Computed values

Crystal & Functional & Remark & Bader charge transfer to the electrode per interface area, in electrons gained [per nm²] \\
\hline
a-HfO$_{2}$ film with W(110) top and bottom electrodes and 6.2 × 10¹⁴ extra O atoms/cm² & r²SCAN & one small model of the interface & -7.96 \\